Calculated properties

monoclinic AsGa<sub>3</sub>In<sub>2</sub>Sb<sub>4</sub> (space group Cm, #8) was studied in PET-OMat-S (machine-learned potential), where its E<sub>form</sub> equals -0.1 eV per atom.

rhombohedral LiNaNbS<sub>6</sub>Ta (space group R3, #146) was studied in WC (remark: doubtful: it includes the strain energy of another functional's geometry), where its E<sub>form</sub> equals -1.0 eV per atom.

marcasite-type FeP<sub>2</sub> (space group Pnnm, #58) was studied in LAK (remark: doubtful: it includes the strain energy of another functional's geometry), where its E<sub>form</sub> equals -0.1 eV per atom. When FeP2 (Pnnm) is measured, the formation enthalpy is -42 kcal/mol (298 K).

alpha-SnO (space group P4/nmm) was studied in r2SCAN+D3(BJ), where its E<sub>form</sub> equals -1.5 eV per atom. In the lab, it shows a formation enthalpy of -68.4 kcal/mol (single crystal, 298 K).

orthorhombic ordered Hf<sub>0.75</sub>Ti<sub>0.25</sub>O<sub>2</sub> (space group Immm, #71) was studied in LAK (remark: doubtful: it includes the strain energy of another functional's geometry), where its E<sub>form</sub> equals -3.8 eV per atom.

Within r2SCAN, monoclinic Al<sub>3</sub>AsGa<sub>3</sub>P<sub>5</sub> (space group Cm, #8) is found to have an E<sub>form</sub> of -0.6 eV per atom.

Within MACE-MPA-0 (machine-learned potential), trigonal IrRu (space group P-3m1, #164) is found to have an E<sub>form</sub> of 0.0 eV per atom.

Within PBE+D3(BJ), tetragonal ordered Cs<sub>0.25</sub>K<sub>0.25</sub>Na<sub>0.5</sub> (space group P4/mmm, #123) is found to have an E<sub>form</sub> of 0.0 eV per atom.